SnPb₃SeTe₃ (#160) was studied in r²SCAN+rVV10, where its volume equals 32.2 A^3/atom.
Mg3BeTe4 (P-43m) was studied in BLYP, where its volume equals 32.5 A^3/atom.
Within rigid-ion Morse (force field), Ca3ZnO4 (Cmmm) (-1.6% uniaxial strain along [001]) is found to have a volume of 12.5 A^3/atom.
MgGeN₂ (#122) (biaxial ε∥ = -2.4%, (110) plane) was studied in PET-OMat-S (machine-learned potential), where its volume equals 11.7 A^3/atom.
Within HISS, TiMoN (#129) is found to have a volume of 11.5 A^3/atom.
Sc₂AlN₃ (#71) (external pressure of 5 GPa) was studied in HSE06, where its volume equals 10.2 A^3/atom.
PtSiS (#29) (external pressure of 15 GPa) was studied in GGA-PBEsol, where its volume equals 14.8 A^3/atom.
Within PET-OMat-S (machine-learned potential), Ta₂Cu₂Si₂AsP (#99) is found to have a volume of 14.7 A^3/atom.
TaIrGe (#216) was studied in rev-vdW-DF2, where its volume equals 18.1 A^3/atom.
Ga₂Al₂AsSb₃ (#156) (biaxial ε∥ = -1%, (11-20) plane) was studied in HSE06, where its volume equals 27.3 A^3/atom.
Within LDA, MgBeSi2P4 (I-4) is found to have a volume of 18.3 A^3/atom.
Within PET-OMat-S (machine-learned potential), LaYCo (#71) is found to have a volume of 26.2 A^3/atom.